Computed values

crystal, system, functional, remark, result
adsorbed iridium cluster of 6 atoms on clean TiC(100), "putative global minimum, unreacted with the surface", DFT-PBEsol, "the same calculation in r2SCAN+rVV10 missed its lab check; a larger cell may hold a lower, longer shape; rests on an intact structure that is metastable against reacting with the surface", energy to detach one atom as an isolated adatom 2.19 eV
Nb_6 cluster on monolayer MoS2, "putative global minimum, unreacted with the surface", r2SCAN+rVV10, this method missed its lab check; rests on an intact structure that is metastable against reacting with the surface, energy to detach one atom as an isolated adatom 3.06 eV; energy to split into adsorbed clusters of 4 and 2 atoms 3.59 eV; energy to split into adsorbed clusters of 3 and 3 atoms 3.12 eV
a 6-atom Ir cluster on Co(0001), "lowest form found, unreacted with the surface", r2SCAN+rVV10, "this method missed its lab check; a larger cell may hold a lower, longer shape; rests on an intact structure that is metastable against reacting with the surface; the program warned about an electronic state", energy to detach one atom as an isolated adatom 1.47 eV
Rh_6 on clean distorted-cubic TaN(100), "putative global minimum, unreacted with the surface", r2SCAN+rVV10, "this method missed its lab check; a larger cell may hold a lower, longer shape; rests on an intact structure that is metastable against reacting with the surface; the program warned about an electronic state; the slab's magnetism may be an artefact; a soft, vacancy-free slab, unlike the real crystal", energy to detach one atom as an isolated adatom 1.06 eV
"a 3-atom Cu cluster on bare Si0.5Ge0.5(100), with buckled dimers (p(2×2))", "lowest form found, unreacted with the surface", r2SCAN+rVV10, this method missed its lab check; an atom lies within the surface, energy to detach one atom as an isolated adatom 0.59 eV
Ti_4 on bare Si(100)-p(2×2) with tilted (buckled) dimers, "putative global minimum, unreacted with the surface", r2SCAN+rVV10, this method missed its lab check; may include a change of the surface itself; an atom lies within the surface; a much lower form may have been missed; rests on an intact structure that is metastable against reacting with the surface; the flat form isn't level, energy to detach one atom as an isolated adatom 0.42 eV; energy to split into adsorbed clusters of 2 and 2 atoms 1.14 eV
Ru_4 cluster on the clean α-MoO3(010) surface, "putative global minimum, unreacted with the surface", DFT-PBEsol, the same calculation in r2SCAN+rVV10 missed its lab check; an atom lies within the surface, energy to detach one atom as an isolated adatom 1.35 eV
Sn_5/hydroxylated α-Al2O3(0001) with 15.3 μ-OH per nm², "putative global minimum, unreacted with the surface", rev-vdW-DF2, the same calculation in r2SCAN+rVV10 missed its lab check; may include a change of the surface itself, energy to detach one atom as an isolated adatom 1.58 eV
3-atom Cu cluster on bare Ti-terminated TiN(111), "putative global minimum, unreacted with the surface", RPBE, the same calculation in r2SCAN+rVV10 missed its lab check; the program warned about an electronic state; the slab's magnetism may be an artefact, energy to detach one atom as an isolated adatom 0.23 eV
Cu_4 on bare Ge(100)-p(2×2) with tilted (buckled) dimers, "putative global minimum, unreacted with the surface", r2SCAN+rVV10, this method missed its lab check; an atom lies within the surface; may include a change of the surface itself; includes the cost of raising sunken adatoms to the surface, energy to detach one atom as an isolated adatom 0.50 eV
Pd 4-atom cluster on the bare (001) face of tetragonal W2N (β-Mo2N-type), "putative global minimum, unreacted with the surface", DFT-PBEsol, "the same calculation in r2SCAN+rVV10 missed its lab check; rests on an intact structure that is metastable against reacting with the surface; the surface is metastable, as it has a lower form", energy to detach one atom as an isolated adatom 0.31 eV; energy to split into adsorbed clusters of 2 and 2 atoms 2.20 eV
a 5-atom Fe cluster on Ru(0001), "lowest form found, unreacted with the surface", RPBE, "the same calculation in r2SCAN+rVV10 missed its lab check; a larger cell may hold a lower, longer shape; its magnetic state differs between methods", energy to detach one atom as an isolated adatom 0.33 eV
Ir_6 cluster on α-cristobalite SiO2(101) (4.9 NH2/nm²), "putative global minimum, unreacted with the surface", r2SCAN+rVV10, "this method missed its lab check; may include a change of the surface itself; rests on an intact structure that is metastable against reacting with the surface; the surface is metastable, as it has a lower form", energy to detach one atom as an isolated adatom 2.47 eV; energy to split into adsorbed clusters of 4 and 2 atoms 3.68 eV
Ru_3 cluster on monolayer WS2, "putative global minimum, unreacted with the surface", rev-vdW-DF2, the same calculation in r2SCAN+rVV10 missed its lab check; rests on an intact structure that is metastable against reacting with the surface, energy to detach one atom as an isolated adatom 2.00 eV
Ag_6 cluster on monolayer WSe2, "putative global minimum, unreacted with the surface", DFT-PBEsol, the same calculation in r2SCAN+rVV10 missed its lab check; the program warned about an electronic state, energy to detach one atom as an isolated adatom 2.10 eV
a 5-atom Au cluster on Mo(110), "lowest form found, unreacted with the surface", r2SCAN+rVV10, "this method missed its lab check; a larger cell may hold a lower, longer shape", energy to detach one atom as an isolated adatom 0.14 eV
Rh_3 cluster on monolayer MoTe2, "putative global minimum, unreacted with the surface", DFT-PBEsol, the same calculation in r2SCAN+rVV10 missed its lab check; an atom lies within the surface; rests on an intact structure that is metastable against reacting with the surface, energy to detach one atom as an isolated adatom -0.30 eV
a 5-atom Mn cluster on bare monoclinic HfO2(-111), "lowest form found, unreacted with the surface", DFT-PBEsol, the same calculation in r2SCAN+rVV10 missed its lab check; rests on an intact structure that is metastable against reacting with the surface; the program warned about an electronic state, energy to detach one atom as an isolated adatom 2.03 eV
adsorbed iridium cluster of 6 atoms on clean TaC(100), "putative global minimum, unreacted with the surface", DFT-PBEsol, "the same calculation in r2SCAN+rVV10 missed its lab check; a larger cell may hold a lower, longer shape", energy to detach one atom as an isolated adatom 0.93 eV
Rh ad-cluster of 5 atoms on Cu(100), "putative global minimum, unreacted with the surface", r2SCAN+rVV10, "this method missed its lab check; a larger cell may hold a lower, longer shape; the program warned about an electronic state", energy to detach one atom as an isolated adatom 0.70 eV
"Rh_3/ZnO(10-10) (wurtzite, bare surface)", "putative global minimum, unreacted with the surface", r2SCAN+rVV10, this method missed its lab check; rests on an intact structure that is metastable against reacting with the surface, energy to detach one atom as an isolated adatom 1.87 eV
Co_6 cluster on monolayer MoSe2, "putative global minimum, unreacted with the surface", r2SCAN+rVV10, this method missed its lab check; rests on an intact structure that is metastable against reacting with the surface, energy to detach one atom as an isolated adatom 1.58 eV; energy to split into adsorbed clusters of 4 and 2 atoms 1.96 eV; energy to split into adsorbed clusters of 3 and 3 atoms 2.56 eV
adsorbed platinum cluster of 4 atoms on clean ZrN(100), "putative global minimum, unreacted with the surface", r2SCAN+rVV10, this method missed its lab check; the program warned about an electronic state, energy to detach one atom as an isolated adatom 0.64 eV
adsorbed iridium cluster of 6 atoms on clean MgO(100), "putative global minimum, unreacted with the surface", rev-vdW-DF2, "the same calculation in r2SCAN+rVV10 missed its lab check; a larger cell may hold a lower, longer shape", energy to detach one atom as an isolated adatom 4.30 eV